Simulation summary

According to SOGGA, AuCu3Pd2(110) (#123) (film thickness 6.4 Å) has a work function of 5.09 eV. According to AM05, ordered Ba0.5Ca0.5Te2 (#125) (remark: doubtful: it includes the strain energy of another functional's geometry) has a formation energy per atom of -1.11 eV atom⁻¹. At the r²SCAN level, CoNiSi(001) (#62) (film thickness 14.0 Å) shows a work function of 4.70 eV. At the GGA-PBEsol level, Au5In2Sb2(11-20) (#164) (film thickness 4.1 Å) shows a density of states within about 0.2 eV of the Fermi energy of 0.424 states/eV per atom. According to rMS-RPBEl, an Ag-for-Pd substitution (site 4 of 4) in BiFe2Pd9 (#123) (1 of 18 replaced) (remark: doubtful: it includes the strain energy of another functional's geometry) has a substitutional energy of 0.45 eV. At the r²SCAN+rVV10 level, Ni substituting for Fe in FePt3 (P4/mmm) (1 in 8) shows a density of states within about 0.4 eV of the Fermi energy of 0.757 states/eV per atom, a spin polarization near EF of 5.71 %, a total spin moment ms of the cell of 2.881 μB and a maximum local spin moment of 3.600 μB. According to MACE-MPA-0 (machine-learned potential), a neutral vacant In site in GaInLi2Se4 (#82) (pure-element reservoirs, 40-atom supercell) has a defect formation energy of 3.83 eV. According to GGA-PBEsol, Cl3FrTl(110) (#225) (film thickness 7.8 Å) has an electron affinity χ of 4.48 eV. At the optB86b-vdW+SOC level, NiGaSnSiO6 (R3) shows a net magnetic moment μ of 0.18 μB/atom. At the HSE level, CaHgO2 (#12) shows a shear modulus (VRH average) of 20.40 GPa, a Young's modulus (Voigt–Reuss–Hill average) of 55.96 GPa, a Poisson's ratio (Voigt–Reuss–Hill average) of 0.371, an aggregate compressional wave velocity VP of 3.923 km/s, a polycrystalline transverse sound velocity of 1.774 km/s and a Debye characteristic temperature from elastic data of 229.6 K. According to optB88-vdW, the (100) surface of Ta3W2Mo (P2/m) (11.2 Å film) (remark: doubtful: it includes the strain energy of another functional's geometry) has a surface formation energy of 3.41 J m-2. According to r²SCAN+rVV10, a neutral vacant Au site (site 1 of 2) in Au5Ca8Pd (#82) (pure-element reservoirs, 28-atom supercell) (remark: doubtful: it includes the strain energy of another functional's geometry) has a defect formation energy of 1.68 eV. At the HSE level, a Se-for-O substitution (site 1 of 5) in Li4MoO5 (#2) (1 of 20 replaced) shows a cell parameter a of 5.278 Å, a b lattice parameter of 5.381 Å, a cell length c of 7.659 Å, a mean dopant–neighbour distance over the 6 closest atoms of 2.406 Å and a ΔV_atom/V_atom of 9.686 %. According to r²SCAN+SOC, Nb substituting for Zr in Sc3ZrSn2N2 (P3m1) (1 in 4) has a density of states within about 0.4 eV of the Fermi energy of 0.368 states/eV per atom. At the DD-r²SCANH level, Mg2S3SeZn2 (#6) shows a calculated max. energy gap near EF of 4.115 eV and a calculated gap between the highest occupied and lowest unoccupied levels of 4.115 eV. According to LDA, Zr substituting for In in CsCl-type RhIn (Pm-3m) (12.5% Zr) has a density of states within about 0.4 eV of the Fermi energy of 0.502 states/eV per atom. At the vdW-DF3-opt1 level, the (001) surface of Sc2RhGeSi (C2/m) (8.4 Å film) shows a calculated VBM–CBM gap of 0.00 eV. According to LDA, the (100) surface of Ag2Zn8Ga (C2/m) (20.1 Å film) (remark: doubtful) has a density of states within about 0.2 eV of the Fermi energy of 0.282 states/eV per atom. According to vdW-DF-cx, AsGaIn4Sb4(100) (#119) (film thickness 9.0 Å) has an electron affinity χ of 3.88 eV. According to HISS, a Zn-for-Pd substitution (next to 4 Pd and 8 Pt) in IrPd3Pt4 (#12) (1 of 12 replaced) has a density of states within about 0.4 eV of the Fermi energy of 0.830 states/eV per atom. According to ωB97X, AgLaO8SSe (#156) has a calculated VBM–CBM gap of 9.62 eV. At the GGA-PBEsol level, Al5Co2Ni2Ru(11-20) (#8) (film thickness 8.1 Å) shows a surface formation energy of 2.10 J m-2. At the SG4 level, a Hf-for-Zr substitution in AgRh2Zr2 (#127) (1 of 12 replaced) shows a density of states within about 0.4 eV of the Fermi energy of 0.689 states/eV per atom. According to HSE, W5Mo2C7 (P-6m2) has a density of states within about 0.4 eV of the Fermi energy of 0.116 states/eV per atom.